Calculated properties

Formula, Space group, Case, Theory, Remark, Result
tetragonal Ir₂NiPt, "I-4m2, tetragonal", -0.75% biaxial strain in the (001) plane, vdW-DF-cx, -, mean density of states in a window of roughly ±0.2 eV centred on E_F 1.157 states/eV per atom; average v_F 3.470 10⁵ m/s; strain energy per atom 2.179 meV atom⁻¹; mean in-plane normal stress in the tension-positive convention -3.853 GPa
trigonal MgO₃Zn₂, "P-3m1, trigonal", -, DFT-PBEsol, without LO-TO splitting, top zone-centre optical mode 559 cm^-1
trigonal As₂Cd₂CsK, "P-3m1, trigonal", -, DFT-PBEsol, without LO-TO splitting, top zone-centre optical mode 190 cm^-1
orthorhombic Bi₂PtSr, "Cmmm, orthorhombic", -, PET-OMAD-S (machine-learned potential), -, mean atomic volume 29 Å^3/atom
AlVO4, F-43m, -1% biaxial strain in the (001) plane, hybrid DFT (HSE06), -, ρ 1.905 g/cm³; mean nearest-neighbour distance 1.693 Å; shortest V–neighbor distance in the first coordination shell 1.684 Å; largest V–ligand distance in the first coordination shell 1.684 Å; (001) out-of-plane strain 1.489 %
tetragonal BaMgTl₃, "I-4m2, tetragonal", -, DFT (r2SCAN), -, mean atomic volume 31 Å^3/atom
cubic Ba₂InNa, "Fm-3m, cubic", -, DFT-PBEsol, -, mean density of states in a window of roughly ±0.2 eV centred on E_F 1.008 states/eV per atom; average v_F 2.721 10⁵ m/s
orthorhombic Ge₃Sn, "Pmn2₁, orthorhombic", -, PET-OMat-S (machine-learned potential), -, mean atomic volume 27 Å^3/atom